RPBE on r²SCAN geometries run on P substituted at the Ti position in non-crystalline TiSi, mean value over the sites sampled (remark: not checked against measurements; a learned potential made the glass; other atoms move most in some hops; some hops don't start from their lowest state; some hops differ from the host atom's; sites were chosen for an easy hop of the host's atom) finished: activation energy of the vacancy hop relative to Ti's own (barrier difference less binding) = -0.16 eV
r²SCAN run on Y substituted at the Ti position in non-crystalline Ti₄₂Si₈N₅₀, mean value over the sites sampled (remark: not checked against measurements; a learned potential made the glass; some hops differ from the host atom's; other atoms move most in some hops; sites were chosen for an easy hop of the host's atom) finished: activation energy of the vacancy hop relative to Ti's own (barrier difference less binding) = -0.74 eV